Computed values

[DFT-r2SCAN] Ba3SnTe4Br2 (Cmc21): magnetic moment = 0.00 Bohr magnetons per atom
[DFT-HSE06] HfIrBeGa (F-43m): atomic volume = 14.6 A^3/atom
[DFT-PBEsol] HfPt2Be8 (No. 160): magnetic moment = 0.00 Bohr magnetons per atom
[rev-vdW-DF2] Li2PtAg2 (No. 166): computed band gap = 0.00 eV
[Meep, on r²SCAN with the gap of HSE06] Cd3Ga2Si2As4S4 (P-4): zone efficiency of a planar lens at 633 nm = 79 %
[DFT-HSE06] RbBaSr3MgSbTe4 (No. 129), temperature: 300: lattice thermal cond. κ_latt ∥ c (T = 300 K, HSE06, Boltzmann eq.) = 1.02 W/(m K)
[r²SCAN+U] CuMoO4-III (P-1): volumetric mass density = 5.54 g cm⁻³, energy relative to competing phases = -12 meV/atom
[DFT-HSE06] Sr3SnS4 (No. 217): highest zone-centre vibrational wavenumber from HSE06, excluding the LO shift = 260 cm-1, IR intensity of the strongest mode (HSE06) = 2301 km/mol per formula unit, ΣI_IR/V (all modes, HSE06) = 15.87 km/mol per Å³, fraction of the total IR intensity in the strongest line (HSE06) = 66 %, HSE06 frequency of the most intense IR mode = 183 cm-1
[DFT-PBEsol] Sc2CrC3 (No. 194): bulk modulus K = 183 GPa
[Boltzmann equation in PET-MAD, on a structure that the potential relaxed and DFT didn't] CdZn4O5 (No. 115), temperature: 300: wave-like tunneling fraction of κ_L at 300 K from the Boltzmann transport equation with a machine learning potential = 2.29 %, 4ph share of the total scattering rate of heat-carrying phonons at 300 K (phonon BTE with an ML potential) = 10.4 %, phonon mean free path at which the normalized cumulative κ_L reaches 0.5 (BTE with an MLFF, T = 300 K) = 34.5 nm, MLIP lattice thermal conductivity in the a direction at 300 K from the phonon BTE = 20.88 W/(m K), lattice thermal conductivity along the b axis at 300 K from the Boltzmann transport equation with a machine-learning potential = 20.88 W/(m K), lattice contribution to the c-axis thermal conductivity at 300 K from Boltzmann transport theory with a machine learning potential (MLP) = 9.79 W/(m K)
[DFT-r2SCAN] Tb12P3Se10 (P-1): second-largest principal plasma energy ħω_p as a fraction of the largest = 0.95, solar absorption efficiency of a flat surface = 54 %, visible light transmittance of a film 200 nm thick = 9 %, −ε′/ε″ (555 nm) = 0.00, reflectivity at 555 nm = 9 %, polarization-dependent reflectance difference (555 nm) = 3 points
[r²SCAN+U] CaCrTi(PO4)3 (No. 161): enthalpy of formation = -2.83 eV/atom
[DFT-HSE06] Sr5V3O13 (No. 147): computed minimum vertical gap between the valence and conduction bands = 3.84 eV
[rev-vdW-DF2] Zr3As2Se2 (No. 166): volumetric mass density = 6.18 g cm⁻³, energy relative to competing phases = 30 meV/atom, D(E_F) = 0.38 per eV per atom
[DFT-r2SCAN] Y2Au6In (I4/mmm): Fermi velocity (RMS average) = 7.95 10⁵ m/s, plasma frequency along the a axis = 5.79 eV, plasma energy along the b direction = 5.79 eV, plasma frequency ω_p along c = 3.54 eV
[r²SCAN+rVV10] BaNi2 (No. 11): maximum local magnetic moment = 0.51 μ_B, spontaneous magnetization = 0.16 T, abs((N_↑ − N_↓)/(N_↑ + N_↓)) at E_F = 16 %, energetic preference for ferromagnetism over the lowest-lying alternative ordering = 6 meV per magnetic atom